formula; space group; system; theory; remark; quadrupole coupling eQVzz/h of ²⁷Al [MHz]; net spin on the atom (in its Voronoi cell) [electrons]
θ-Al2O3; C2/m; Mg on Al's site next to Si on Al's site, charge -1, spin 1/2, on the Al site with 4 O at a mean 1.77 Å and the Al site with 6 O at a mean 1.93 Å, about C1 symmetry, nucleus: Al with 6 O at 1.86 to 2.00 Å, 3.27 Å from the atom with the most spin; r2SCAN on HSE06 geometries; this charge is never the stable one; 2.67; 0.011
wurtzite AlN; P63mc; C on N's site next to Mg on Al's site, charge +1, spin 1/2, about C1 symmetry, nucleus: Al with 3 N at 1.86 to 1.88 Å and 1 C at 1.93 Å, 1.93 Å from the atom with the most spin; PBEsol on HSE06 geometries; this charge is never the stable one; 5.44; 0.008